Computed values

With r²SCAN+rVV10, we obtain for initially bare m-WO3(001) after adsorption of 2.8 HCl/nm² (A = 1.08 nm² per surface cell) (remark: from a provisional projection) a mean ICOHP of the intact back bonds to O before the modification (surface W bonded to 1 Cl of the added atoms) of -7.01 eV and a mean ICOHP of the intact back bonds to O after the modification (surface W bonded to 1 Cl of the added atoms) of -7.02 eV.
With r²SCAN+rVV10, we obtain for S-substituted amorphous InGaZnO4 (7.7 O/nm² replaced, initially bare surface) (A = 1.16 nm² per surface cell) (remark: a rebuilt layer, which a real surface needn't reach; from a provisional projection; one patch of a glass that a learned potential made; the slab may be too thin) a mean ICOHP of the intact back bonds to O before the modification (surface In bonded to 1 S of the added atoms) of -3.77 eV and a mean ICOHP of the intact back bonds to O after the modification (surface In bonded to 1 S of the added atoms) of -3.78 eV.
Calculations on initially bare bixbyite Y2O3(111), after replacing 1.5 O per nm² by S (1.94 nm² cell) with r²SCAN+rVV10 (remark: from a provisional projection) yield a mean ICOHP of the intact back bonds to O before the modification (surface Y bonded to 1 S of the added atoms) of -3.72 eV and a mean ICOHP of the intact back bonds to O after the modification (surface Y bonded to 1 S of the added atoms) of -3.85 eV.
Calculations on SrO-terminated tetragonal SrTiO3(001), hydroxylated and reconstructed, with bridging OH (two Sr each) and lattice OH, and Br in place of 6.6 OH per nm² (A = 1.21 nm² per surface cell) with r²SCAN+rVV10 (remark: a rebuilt layer, which a real surface needn't reach; from a provisional projection) yield a mean ICOHP of the intact back bonds to O before the modification (surface Sr bonded to 3 Br of the added atoms) of -0.69 eV and a mean ICOHP of the intact back bonds to O after the modification (surface Sr bonded to 3 Br of the added atoms) of -0.72 eV.